monoclinic Ba2GaSnAs (P2_1/m, #11)
functional: r2SCAN+rVV10
bulk modulus: 31 GPa

tetragonal ScHf2ZnN (P4/mmm, #123)
functional: r2SCAN
mean Bader basin volume (Sc): 11.2 Å³
mean Bader basin volume (Hf): 17.2 Å³
mean Bader basin volume (Zn): 25.1 Å³
mean Bader basin volume (N): 12.4 Å³

orthorhombic La3Ir3Zn2 (Cmcm, #63)
functional: r2SCAN
nearest neighbours (Ir–Zn): 2.57 Å
nearest neighbours (La–Ir): 2.91 Å

triclinic C18H30N12NiO8S6 (P-1, #2)
functional: HSE06
calculated band gap: 3.46 eV

orthorhombic SrZn2Ga (Amm2, #38)
functional: r2SCAN
absorption of a small sphere in water (400 to 700 nm): 15 μm²/μm³
absorption of a small sphere in water (700 to 1350 nm): 6.2 μm²/μm³

monoclinic MnNb2S6 (C2/m, #12)
functional: r2SCAN+rVV10
magnetic moment: 0.00 μB/atom

orthorhombic CaAu4Sn5 (Immm, #71)
functional: r2SCAN
plasma frequency: 4.30 eV
rms Fermi velocity: 6.90 ×10⁵ m/s
resistivity times mean free path: 19.7 ×10⁻¹⁶ Ω m²
lowest plasma frequency: 3.35 eV
highest plasma frequency: 5.28 eV
resistivity times mean free path along best axis: 14.2 ×10⁻¹⁶ Ω m²

trigonal TlZnCrCl6 (P312, #149)
functional: r2SCAN+U+rVV10
field gradient Vzz (Cr): 0.162 ×10²¹ V/m²
field gradient's asymmetry (Cr): 0.00
quadrupole coupling size (Cr): 0.587 MHz
highest NQR line (Cr): 0.294 MHz
field gradient Vzz (Cl): -10.9 ×10²¹ V/m²
field gradient's asymmetry (Cl): 0.73

Mg3Si2 (P4/mbm)
functional: r2SCAN
reflectance (450 nm): 53 %
reflectance (550 nm): 53 %
reflectance (633 nm): 52 %
reflectance (650 nm): 55 %

C14H14CuN4O8 (P-1)
functional: r2SCAN+rVV10
nearest neighbours (C–H): 1.08 Å
nearest neighbours (C–O): 1.23 Å
nearest neighbours (C–N): 1.33 Å
nearest neighbours (Cu–O): 1.93 Å

rhombohedral Ba2PdGe (R3m, #160)
functional: r2SCAN+rVV10
formation energy: -0.65 eV/atom

tetragonal HfCu4Zn8 (I4/mmm, #139)
functional: r2SCAN
mean Bader basin volume (Hf): 15.6 Å³
mean Bader basin volume (Cu): 12.8 Å³
mean Bader basin volume (Zn): 13.8 Å³